Task: estimate the DFT (r2SCAN) result for Si<sub>3</sub>Ge<sub>2</sub>Sn in Imm2, No. 44 (+2.4% biaxial strain in the (001) plane, other dimensions held).
Answer: E<sub>strain</sub> 13.73 meV/atom and average of the two in-plane principal stresses (tension taken as positive) 3.867 GPa

Q: What does PET-OMat-S (machine-learned potential) give for ordered AlAs<sub>0.25</sub>P<sub>0.25</sub>Sb<sub>0.5</sub> in Fmm2, No. 42?
A: The volume per atom is 25.9 A^3/atom.

Task: estimate the HSE06@PBE result for ordered In<sub>1.5</sub>Ga<sub>0.5</sub>O<sub>3</sub> in R3, No. 146 (+1.5% biaxial strain in the (0001) plane).
Answer: computed band gap 2.78 eV

Task: estimate the HSE03 result for LiAlS<sub>2</sub> in P3m1, No. 156.
Answer: computed smallest direct gap 2.360 eV